Simulation summary

The (10-10) surface of MgScNi in P-62m (6.1 Å film) was studied in r2SCAN+rVV10, where its surface formation energy equals 1.50 J m⁻². Within DFT (PBEsol), the Mg$_{6}$AuZn (100) surface in #139 (6.8 Å film) is found to have a surface formation energy of 0.83 J m⁻². Within HISS, the Ni$_{3}$Sb$_{2}$As$_{2}$ (010) surface in #14 (9.5 Å film) (remark: doubtful: it includes the strain energy of another functional's geometry) is found to have a surface formation energy of 0.83 J m⁻². Within r2SCAN meta-GGA, the (100) surface of Ti2Se in C2/m (20.6 Å film) is found to have a surface formation energy of 1.01 J m⁻². Within EAM (force field), the Pd$_{4}$Au$_{3}$Al (100) surface in #139 (8.2 Å film) is found to have a surface formation energy of 1.31 J m⁻². Within PET-OMat-S (machine-learned potential), the (110) surface of SrTl in Pm-3m (14.2 Å film) is found to have a surface formation energy of 0.37 J m⁻². Within HSE12s, the Zr$_{6}$PdIn (100) surface in #139 (8.8 Å film) (remark: doubtful: it includes the strain energy of another functional's geometry) is found to have a surface formation energy of 1.58 J m⁻². the TiVO$_{4}$ (110) surface in #20 (13.8 Å film) was studied in r2SCAN+D3(BJ) (remark: doubtful: it includes the strain energy of another functional's geometry), where its surface formation energy equals 1.04 J m⁻². Within r2SCAN+SOC, the CuGaGe (110) surface in #216 (6.1 Å film) (remark: doubtful: it includes the strain energy of another functional's geometry) is found to have a surface formation energy of 0.91 J m⁻². The (11-20) surface of NiCu2Al in R3m (5.2 Å film) was studied in HISS (remark: doubtful: it includes the strain energy of another functional's geometry), where its surface formation energy equals 1.57 J m⁻². the AgZn$_{2}$GaO$_{4}$ (100) surface in #121 (9.6 Å film) was studied in HISS (remark: doubtful: it includes the strain energy of another functional's geometry), where its surface formation energy equals 1.30 J m⁻². Within DFT (PBEsol), the (110) surface of Cs2Ga2As2O in C2/m (7.6 Å film) is found to have a surface formation energy of 0.35 J m⁻².